Calculated properties

Formula & Space group & Case & Method & Remark & Result \\
\hline
Pt2B(010) surface & Pnnm, orthorhombic & slab thickness = 13.9 Å & r²SCAN+SOC & - & surface energy γ 2.1 J/m2 \\
In3As2Sb & P6_3mc, hexagonal & point defect Sn(As) (site 1 of 2), 1 out of 12 & r²SCAN+D3(BJ) & - & computed energy separation between the highest filled and lowest empty states 0.000 eV \\
RhIr4 & C2/m, monoclinic & point defect Pd(Rh), 1 out of 6 & r2SCAN & - & density of states within about 0.4 eV of the Fermi energy 0.978 states/eV per atom \\
GaSrSiH & P3m1, trigonal & point defect Sn(Ga), 1 out of 9 & PBEsol & doubtful & energy of substitution 1.1 eV \\